crystal & system & method & remark & length of the new Mo-H bond in the product [Å] \\
\hline
β-Si3N4(0001) with 6.0 OH and 6.0 NH per nm², carrying the product of O-H* + Mo(C6H6)2 → O-Mo(C6H6)(C6H6·H)* & reaction Mo(C6H6)(C6H6·H)* + H2 → Mo(C6H6·H)(H2)* + C6H6 (with the co-reactant's H-H bond parted), surface cell area 1.50 nm² & r2SCAN+rVV10 & the slab has a lower form & 1.67 \\
hydroxylated monoclinic ZrO$_{2}$ ($\bar{1}$11) surface, 4.5 bridging OH/nm², with the reaction product of O-H* + MoOCl$_{4}$ → O-MoOCl$_{3}$* + HCl & reaction MoOCl3* + H2 → MoHOCl2* + HCl, surface cell area 1.33 nm² & r2SCAN+rVV10 & - & 1.71 \\
methylated amorphous SiO2 (a model of SiOCH), with 2.8 Si-CH3 and 1.4 OH per nm², carrying the product of Mo(CO)6 → Mo(CO)5* + CO & reaction Mo(CO)5* + H2 → Mo(CO)4(H2)* + CO, surface cell area 1.45 nm² & r2SCAN+rVV10 & one patch of a glass that a learned potential made; the slab may have a lower form & 1.98 \\
TiN(111) with a full layer of O in the places of the next N, and H on one O in three, carrying the product of O-H* + MoOCl$_{4}$ → O-MoOCl$_{3}$* + HCl & reaction MoOCl3* + H2 → MoHOCl2* + HCl, surface cell area 0.93 nm² & r2SCAN+rVV10 & the precursor's own reaction is doubtful; the reference surface relaxed to a lower form & 1.70 \\
amorphous Al2O3 with 7.2 OH per nm², carrying the product of O-H* + MoCp2H2 → O-MoH2(C5H5)* + CpH & reaction MoH2(C5H5)* + H2 → MoH3* + CpH, 1.11 nm² cell & r2SCAN+rVV10 & one patch of a glass that a learned potential made; the slab has a lower form & 1.71 \\
amorphous WO3 with 4.1 OH per nm² (a model of tungsten's native oxide), carrying the product of O-H* + Mo(NtBu)2(NMe2)2 → O-Mo(NtBu)2(NMe2)* + HNMe2 & reaction Mo(NtBu)2(NMe2)* + H2 → MoH(NtBu)2* + HNMe2, surface cell area 1.46 nm² & r2SCAN+rVV10 & one patch of a glass that a learned potential made; the precursor's own reaction is doubtful & 1.72 \\
amorphous Ta2O5 with 4.7 OH per nm², carrying the product of O-H* + Mo(NMe2)4 → O-Mo(NMe2)3* + HNMe2 (with further changes of bonds) & reaction Mo(NMe2)2(NMe2·H)* + H2 → MoH(NMe2)(NMe2·H)* + HNMe2, surface cell area 1.27 nm² & r2SCAN+rVV10 & one patch of a glass that a learned potential made; the precursor's own reaction is doubtful; the slab has a lower form & 1.74 \\